Task: estimate the PBEsol+DMFT result for hexagonal Pd3Cd (space group No. 194).
Answer: largest lasting moment of a d shell in the paramagnet 0.031 μB, largest instantaneous moment of a d shell 0.534 μB and mass enhancement of the quasiparticles 1.046

Q: What does PBEsol+DMFT give for BaCoO2 (space group Cmme) (+1.5% biaxial strain in the (010) plane, other dimensions held)?
A: The largest lasting moment of a d shell in the paramagnet is 2.870 μB and the largest instantaneous moment of a d shell is 2.897 μB.

Q: What does PBEsol+DMFT give for hexagonal PtTi2Se2Te4 (space group No. 187)?
A: The largest lasting moment of a d shell in the paramagnet is 0.163 μB, the largest instantaneous moment of a d shell is 1.539 μB and the mass enhancement of the quasiparticles is 1.140.

Task: estimate the PBEsol+DMFT result for hexagonal Ru9Mo (space group No. 187).
Answer: largest lasting moment of a d shell in the paramagnet 0.092 μB, largest instantaneous moment of a d shell 1.762 μB and mass enhancement of the quasiparticles 1.169

Q: What does PBEsol+DMFT give for rhombohedral NbW4S9Te (space group No. 160)?
A: The largest lasting moment of a d shell in the paramagnet is 0.200 μB, the largest instantaneous moment of a d shell is 1.689 μB and the mass enhancement of the quasiparticles is 1.099.

Q: What does PBEsol+DMFT give for TiW2S8 (space group P-3m1)?
A: The largest lasting moment of a d shell in the paramagnet is 0.000 μB and the largest instantaneous moment of a d shell is 1.491 μB.

Task: estimate the PBEsol+DMFT result for orthorhombic Hf2PdO (space group No. 63) (keeping the Hf2PdN lattice).
Answer: largest lasting moment of a d shell in the paramagnet 0.000 μB, largest instantaneous moment of a d shell 0.826 μB and mass enhancement of the quasiparticles 1.004

Task: estimate the PBEsol+DMFT result for Ti8CoZn3 (space group P4/mmm).
Answer: largest lasting moment of a d shell in the paramagnet 0.303 μB, largest instantaneous moment of a d shell 1.698 μB and mass enhancement of the quasiparticles 1.238